First-principles data

compound & theory & remark & refractive index (1550 nm) \\
\hline
amorphous silicon-arsenic-tellurium-selenium (18 at.% Si, 19 at.% As, 18 at.% Te and 45 at.% Se) & r2SCAN with HSE06's shift & a learned potential made the glass & 2.675 \\
amorphous germanium-tellurium-sulfur (47 at.% Ge, 34 at.% Te and 19 at.% S) & r2SCAN with HSE06's shift & a learned potential made the glass & 4.150 \\
amorphous Ge32As24Te44 & r2SCAN with HSE06's shift & a learned potential made the glass & 4.418 \\
amorphous As35Sb31Se21Te13 & r2SCAN with HSE06's shift & a learned potential made the glass & 4.556 \\
amorphous germanium-arsenic-antimony-selenium (21 at.% Ge, 28 at.% As, 21 at.% Sb and 30 at.% Se) & r2SCAN with HSE06's shift & a learned potential made the glass & 4.189 \\
amorphous germanium-antimony-selenium (25 at.% Ge, 37 at.% Sb and 38 at.% Se) & r2SCAN with HSE06's shift & a learned potential made the glass & 4.429 \\
amorphous Sb2SeS & r2SCAN with HSE06's shift & a learned potential made the glass & 3.663 \\
amorphous germanium-arsenic-selenium-sulfur (29 at.% Ge, 22 at.% As, 27 at.% Se and 22 at.% S) & r2SCAN with HSE06's shift & a learned potential made the glass & 2.852 \\
amorphous Ge12S59Se29 & r2SCAN with HSE06's shift & a learned potential made the glass & 2.185 \\
amorphous Ge45Ga16Se39 & r2SCAN with HSE06's shift & a learned potential made the glass & 3.952 \\
amorphous germanium-tellurium-selenium (43 at.% Ge, 37 at.% Te and 20 at.% Se) & r2SCAN with HSE06's shift & a learned potential made the glass & 4.008 \\
amorphous Ge21Te51Se28 & r2SCAN with HSE06's shift & a learned potential made the glass & 3.512 \\
amorphous Sb15Te55S30 & r2SCAN with HSE06's shift & a learned potential made the glass & 4.103 \\
amorphous antimony-tellurium (58 at.% Sb and 42 at.% Te) & r2SCAN with HSE06's shift & a learned potential made the glass & 5.637 \\
amorphous germanium-tellurium-selenium (13 at.% Ge, 55 at.% Te and 32 at.% Se) & r2SCAN with HSE06's shift & a learned potential made the glass & 3.924 \\
amorphous arsenic-tellurium-selenium (15 at.% As, 19 at.% Te and 66 at.% Se) & r2SCAN with HSE06's shift & a learned potential made the glass & 3.168 \\
amorphous silicon-selenium-sulfur (25 at.% Si, 54 at.% Se and 21 at.% S) & r2SCAN with HSE06's shift & a learned potential made the glass & 2.103 \\
amorphous silicon-arsenic-selenium (36 at.% Si, 28 at.% As and 36 at.% Se) & r2SCAN with HSE06's shift & a learned potential made the glass & 2.752 \\
amorphous Sb60In6Te29Se5 & r2SCAN with HSE06's shift & a learned potential made the glass & 5.842 \\
amorphous germanium-antimony-tellurium-sulfur (16 at.% Ge, 19 at.% Sb, 22 at.% Te and 43 at.% S) & r2SCAN with HSE06's shift & a learned potential made the glass & 2.958 \\
amorphous Ge32Sb20Te48 & r2SCAN with HSE06's shift & a learned potential made the glass & 5.137 \\
amorphous arsenic-tellurium-selenium (37 at.% As, 29 at.% Te and 34 at.% Se) & r2SCAN with HSE06's shift & a learned potential made the glass & 3.471 \\
amorphous germanium-arsenic-tellurium-selenium (21 at.% Ge, 13 at.% As, 45 at.% Te and 21 at.% Se) & r2SCAN with HSE06's shift & a learned potential made the glass & 3.678 \\
amorphous gallium-germanium-arsenic-selenium (16 at.% Ga, 23 at.% Ge, 22 at.% As and 39 at.% Se) & r2SCAN with HSE06's shift & a learned potential made the glass & 3.261 \\
amorphous germanium-selenium-sulfur (49 at.% Ge, 28 at.% Se and 23 at.% S) & r2SCAN with HSE06's shift & a learned potential made the glass & 3.222 \\
amorphous germanium-antimony-selenium-sulfur (33 at.% Ge, 20 at.% Sb, 41 at.% Se and 6 at.% S) & r2SCAN with HSE06's shift & a learned potential made the glass & 3.819 \\
amorphous arsenic-antimony-selenium (39 at.% As, 28 at.% Sb and 33 at.% Se) & r2SCAN with HSE06's shift & a learned potential made the glass & 3.842 \\
amorphous Ga22Te53S25 & r2SCAN with HSE06's shift & a learned potential made the glass & 3.563 \\
amorphous germanium-tellurium-selenium (36 at.% Ge, 28 at.% Te and 36 at.% Se) & r2SCAN with HSE06's shift & a learned potential made the glass & 3.268 \\
amorphous germanium-silicon-tellurium-selenium (22 at.% Ge, 27 at.% Si, 23 at.% Te and 28 at.% Se) & r2SCAN with HSE06's shift & a learned potential made the glass & 3.131 \\
amorphous germanium-antimony-tellurium-selenium (43 at.% Ge, 20 at.% Sb, 19 at.% Te and 18 at.% Se) & r2SCAN with HSE06's shift & a learned potential made the glass & 4.736 \\
amorphous silver-germanium-tellurium-selenium (13 at.% Ag, 16 at.% Ge, 42 at.% Te and 29 at.% Se) & r2SCAN with HSE06's shift & a learned potential made the glass & 4.187 \\